We ran PW91 on β-trisilicon tetranitride (space group P6_3/m) (starting from the P63 structure) (remark: doubtful: it includes the strain energy of another functional's geometry) and found that its energy relative to the P63/m phase is 0.01 meV per atom.